According to rVV10, SnGeS2Se2 (space group P21/m) has a formation energy from the elements of -0.26 eV atom⁻¹. According to optPBE-vdW, β-Sr₂SiO₄ (space group P2₁/c) (remark: doubtful: it includes the strain energy of another functional's geometry) has a formation energy from the elements of -3.26 eV atom⁻¹. When it is measured, the formation enthalpy is -2329 kJ/mol (monoclinic). At the r2SCAN+SOC level, Ta4InSe4S4 (space group F-43m) (remark: doubtful: it includes the strain energy of another functional's geometry) shows a formation energy from the elements of -1.02 eV atom⁻¹. At the PET-OMAD-S (machine-learned potential) level, Zn₄MgSe₄Te (space group Cm) shows a formation energy from the elements of -0.71 eV atom⁻¹. At the PET-OMAD-S (machine-learned potential) level, W₃Re₂Ta₂ (space group Cm) shows a formation energy from the elements of -0.11 eV atom⁻¹. According to r2SCAN, PbCdRb₂ (space group Cmcm) has a formation energy from the elements of -0.27 eV atom⁻¹. At the MACE-MPA-0+D3(BJ) (machine-learned potential) level, Cd3SeTe2 (space group Cc) shows a formation energy from the elements of -0.43 eV atom⁻¹. At the rVV10 level, a 2D sheet of SnGaBiTe (space group R3m) (thickness 1 layer) shows a formation energy from the elements of 0.01 eV atom⁻¹.